First-principles data

Compound; Space group; System; Method; Remark; Result
ZrTi2Te6; P-31m; Mo substituting for Ti, 1 in 6; r2SCAN+rVV10; -; DOS near EF (about ±0.4 eV) 0.486 states/eV per atom
Nb4GaC3 (niobium gallium carbide); P63/mmc; -; DFT-PBEsol; -; DOS near EF (about ±0.4 eV) 0.294 states/eV per atom
Sr2NiCu; R3m; neutral Sr vacancy (site 2 of 2), 28-atom cell; DFT-HSE06; -; DOS near EF (about ±0.4 eV) 0.510 states/eV per atom
TiNb5Al2C4 (titanium niobium aluminum carbide); P-3m1; neutral Ti_Al center, 48 atoms per supercell; SG4; -; DOS near EF (about ±0.4 eV) 0.354 states/eV per atom
BaMg2Ge2 (barium magnesium germanide); I4/mmm; Li_Mg center, 1 out of 10; DFT-r2SCAN; -; DOS near EF (about ±0.4 eV) 0.227 states/eV per atom
HfGe2; P3212; -; BEEF-vdW; -; DOS near EF (about ±0.4 eV) 0.371 states/eV per atom
MgCoNi2N (magnesium cobalt nickel nitride); P2/m; C_N center, 1 out of 6; DFT-HSE06; doubtful: the cells may be in different spin or electronic states, so their differences needn't come from the stated change; "DOS near EF (about ±0.4 eV) 0.214 states/eV per atom; DOS spin polarization near EF -4.56 %; net spin magnetization integrated over the cell 12.16 μB; highest spin moment of any atom 1.782 μB"
YCu4Ga8; C2/m; neutral Ga vacancy (site 3 of 4), 26-atom cell; DFT-PBEsol; -; DOS near EF (about ±0.4 eV) 0.298 states/eV per atom
Nb4NiInC2 (niobium nickel indium carbide); P-6m2; neutral In_Nb center (site 2 of 2), 32 atoms per supercell; HISS; -; DOS near EF (about ±0.4 eV) 0.344 states/eV per atom
Al3N2As; P63mc; -; DFT (LDA); -; DOS near EF (about ±0.4 eV) 0.127 states/eV per atom
Sr-Nb-Ir-Al compound SrNbIr2Al; I-4m2; -; DFT-HSE06; -; DOS near EF (about ±0.4 eV) 0.646 states/eV per atom
TaMoSe3Te; Pmm2; neutral V_Mo center (next to 4 Se and 2 Te), 24 atoms per supercell; rVV10; doubtful: the cells may differ in a second way, such as a distortion that only some of them made, so their differences needn't come from the stated change; DOS near EF (about ±0.4 eV) 0.479 states/eV per atom
FeB-type titanium monosilicide; Pnma; Ag_Ti center, 1 out of 16; DFT-PBEsol; -; DOS near EF (about ±0.4 eV) 0.462 states/eV per atom
rutile vanadium dioxide; P42/mnm; -; WC; -; "DOS near EF (about ±0.4 eV) 0.529 states/eV per atom; DOS spin polarization near EF 84.49 %; highest spin moment of any atom 1.015 μB"
ordered Hf0.5Ti0.5Ge0.25Si1.75; C2; Al_Ge center, 1 out of 4; DFT-PBEsol; -; DOS near EF (about ±0.4 eV) 0.353 states/eV per atom
Heusler FeCo2Ge; Fm-3m; Pt_Ge center, 25% Pt substitution; MN15-L; -; "DOS near EF (about ±0.4 eV) 0.466 states/eV per atom; DOS spin polarization near EF -34.66 %; net spin magnetization integrated over the cell 24.85 μB; highest spin moment of any atom 3.181 μB"
LiO8 (lithium oxide); P-1; -; DFT (LDA); doubtful: a missing or small moment may come from starting with too little spin, or none; DOS near EF (about ±0.4 eV) 0.325 states/eV per atom
Ta3Nb4CN6; P3m1; -; DFT-PBEsol; -; "DOS near EF (about ±0.4 eV) 0.265 states/eV per atom; polycrystalline shear modulus in the Voigt-Reuss-Hill approximation 223.3 GPa; aggregate Young's modulus Y (VRH) 549.3 GPa; stiffness matrix element C11 609.5 GPa; stiffness matrix element C12 218.4 GPa; stiffness matrix element C13 144.9 GPa"
Sc-Pt-Ga compound ScPtGa; P-62m; W_Sc center, 16.7% W substitution; optB86b-vdW; -; DOS near EF (about ±0.4 eV) 0.512 states/eV per atom
Ba3Mn2CoO9 (barium manganese cobalt oxide); R3m; neutral V_Ba center (site 1 of 3), 30 atoms per supercell; AM05; -; "DOS near EF (about ±0.4 eV) 0.515 states/eV per atom; DOS spin polarization near EF -33.58 %; net spin magnetization integrated over the cell 3.296 μB; highest spin moment of any atom 2.463 μB"
La-Pt-In-Ga compound La2Pt3InGa4; C222; Sn_Ga center (site 1 of 3), 1 out of 12; rMS-RPBEl; -; DOS near EF (about ±0.4 eV) 0.516 states/eV per atom
Zr4GeP2; P21/m; neutral Zr_Ge center, 28 atoms per supercell; DFT-r2SCAN; -; DOS near EF (about ±0.4 eV) 0.534 states/eV per atom
Pt3TeS3Se2; P3m1; P substituting for S (site 1 of 3), 1 in 12; GFN1-xTB (tight binding); -; DOS near EF (about ±0.4 eV) 0.284 states/eV per atom
In4HgTe3; P2/c; As substituting for Te (site 2 of 3), 1 in 12; DFT-HSE06; -; DOS near EF (about ±0.4 eV) 0.319 states/eV per atom